First-principles data

AgCdInSe3 (Cm) by r²SCAN+rVV10 → average atomic basin volume of silver from Bader analysis 24.0 Å^3, average atomic basin volume of cadmium from Bader analysis 22.1 Å^3, average atomic basin volume of indium from Bader analysis 21.4 Å^3, average atomic basin volume of selenium from Bader analysis 33.3 Å^3
Sc5Ga3 (C2/m) by r²SCAN → average atomic basin volume of scandium from Bader analysis 14.3 Å^3, average atomic basin volume of gallium from Bader analysis 31.9 Å^3
Cs2BaTa6O3Br15 (P-31c, #163) by r²SCAN+rVV10 → average atomic basin volume of cesium from Bader analysis 38.1 Å^3, average atomic basin volume of barium from Bader analysis 27.1 Å^3, average atomic basin volume of tantalum from Bader analysis 13.9 Å^3, average atomic basin volume of oxygen from Bader analysis 14.0 Å^3, average atomic basin volume of bromine from Bader analysis 33.6 Å^3
YScCuAl (F-43m, #216) by r²SCAN → average atomic basin volume of yttrium from Bader analysis 16.5 Å^3, average atomic basin volume of scandium from Bader analysis 12.9 Å^3, average atomic basin volume of copper from Bader analysis 23.6 Å^3, average atomic basin volume of aluminum from Bader analysis 29.2 Å^3
Zr6FeSe2 (Pnnm, #58) by r²SCAN → average atomic basin volume of zirconium from Bader analysis 18.6 Å^3, average atomic basin volume of iron from Bader analysis 22.4 Å^3, average atomic basin volume of selenium from Bader analysis 24.1 Å^3
NaSrNb2O6F (I-4m2, #119) by r²SCAN → average atomic basin volume of sodium from Bader analysis 9.7 Å^3, average atomic basin volume of strontium from Bader analysis 15.3 Å^3, average atomic basin volume of niobium from Bader analysis 9.6 Å^3, average atomic basin volume of oxygen from Bader analysis 16.9 Å^3, average atomic basin volume of fluorine from Bader analysis 11.4 Å^3
LaCr3Ti4O12 (Im-3) by r²SCAN+U → average atomic basin volume of lanthanum from Bader analysis 16.0 Å^3, average atomic basin volume of chromium from Bader analysis 10.6 Å^3, average atomic basin volume of titanium from Bader analysis 7.0 Å^3, average atomic basin volume of oxygen from Bader analysis 11.6 Å^3
YRh2In5 (Immm, #71) by r²SCAN → average atomic basin volume of yttrium from Bader analysis 18.5 Å^3, average atomic basin volume of rhodium from Bader analysis 23.4 Å^3, average atomic basin volume of indium from Bader analysis 21.5 Å^3
TaMo7 (Cmmm, #65) by r²SCAN → average atomic basin volume of tantalum from Bader analysis 14.8 Å^3, average atomic basin volume of molybdenum from Bader analysis 16.0 Å^3
Y5PtZn4 (P4/mmm, #123) by r²SCAN → average atomic basin volume of yttrium from Bader analysis 16.9 Å^3, average atomic basin volume of platinum from Bader analysis 30.0 Å^3, average atomic basin volume of zinc from Bader analysis 27.1 Å^3
monoclinic Ga2S3 (Cc) by r²SCAN → average atomic basin volume of gallium from Bader analysis 12.5 Å^3, average atomic basin volume of sulfur from Bader analysis 28.3 Å^3
germanium disulfide (I-42d, #122) by r²SCAN → average atomic basin volume of germanium from Bader analysis 13.0 Å^3, average atomic basin volume of sulfur from Bader analysis 29.8 Å^3
Bi11Co2O20 (P1, #1) by r²SCAN+U → average atomic basin volume of bismuth from Bader analysis 20.2 Å^3, average atomic basin volume of cobalt from Bader analysis 9.7 Å^3, average atomic basin volume of oxygen from Bader analysis 14.4 Å^3
C18H17BrO4 (P-1) by r²SCAN+rVV10 → average atomic basin volume of carbon from Bader analysis 10.0 Å^3, average atomic basin volume of hydrogen from Bader analysis 6.0 Å^3, average atomic basin volume of oxygen from Bader analysis 14.4 Å^3, average atomic basin volume of bromine from Bader analysis 36.6 Å^3
K2HgZrI6 (R3) by r²SCAN+rVV10 → average atomic basin volume of potassium from Bader analysis 24.1 Å^3, average atomic basin volume of mercury from Bader analysis 40.2 Å^3, average atomic basin volume of zirconium from Bader analysis 14.4 Å^3, average atomic basin volume of iodine from Bader analysis 52.1 Å^3
RbHg2InBr8 (P-1, #2) by r²SCAN+rVV10 → average atomic basin volume of rubidium from Bader analysis 30.1 Å^3, average atomic basin volume of mercury from Bader analysis 23.7 Å^3, average atomic basin volume of indium from Bader analysis 15.1 Å^3, average atomic basin volume of bromine from Bader analysis 37.2 Å^3